Within hybrid DFT (HSE06), Al2Si2S3O3 (P1) (remark: doubtful: the cell and its end members may not have kept one structure) is found to have an alloy formation enthalpy from the P-31m parent compounds AlSiO3 and AlSiS3 of 119.1 meV atom⁻¹.